Computed values

Formula & Symmetry & Case & Theory & Remark & Surface energy σ [J/m²] \\
\hline
Ge$_3$Si & P3m1 & (10$\bar{1}$0)-oriented surface & r2SCAN+rVV10 & may be polar & 1.20 \\
Bi$_2$TiO$_5$ & Cm & (210)-oriented surface & DFT (r2SCAN) & - & 0.76 \\
Sc$_3$In(AsO$_4$)$_4$ & P$\bar{4}$m2 & (210)-oriented surface & DFT (r2SCAN) & - & 0.89 \\
VSrTeO6 & P312 & (20-21)-oriented surface & DFT (r2SCAN) & may be polar & 0.58 \\
Cs$_2$La$_4$Th$_2$Ge$_5$Se$_7$ & P1 & (001)-oriented surface & DFT (r2SCAN) & may be polar & 0.45 \\
BaLaAlSnO$_6$ & F$\bar{4}$3m & (211)-oriented surface & DFT (r2SCAN) & - & 1.34 \\
Ag$_3$CdO$_4$ & P$\bar{4}$3n & (321)-oriented surface & DFT (r2SCAN) & - & 0.88 \\
ZrCo$_2$GaAl$_4$ & I4/mmm & (001)-oriented surface & DFT (r2SCAN) & - & 1.63 \\
Cr$_3$B$_2$ & P4/mbm & (211)-oriented surface & DFT (r2SCAN) & - & 3.02 \\
Ru$_3$IrGaGe$_3$ & R3 & (21$\bar{3}$1)-oriented surface & DFT (r2SCAN) & - & 1.86 \\
BeF$_2$ & P$\bar{1}$ & (010)-oriented surface & r2SCAN+rVV10 & - & 0.50 \\
SrAg$_2$O$_4$ & P4$_2$/mmc & (100)-oriented surface & DFT (r2SCAN) & - & 0.58 \\
Al$_3$Si$_2$C$_2$N$_3$ & R3m & (11$\bar{2}$3)-oriented surface & DFT (r2SCAN) & may be polar & 3.04 \\
Zr$_4$Ni$_4$SnGe$_3$ & P$\bar{4}$3m & (210)-oriented surface, no spin & r2SCAN+rVV10 & may be polar & 2.48 \\
ZnAl$_{31}$As$_{31}$Po & R3m & (11$\bar{2}$0)-oriented surface & DFT (PBEsol) & - & 0.77 \\
Ba3Sr9Bi4I4Br8 & C2 & (11-1) surface & DFT (r2SCAN) & - & 0.27 \\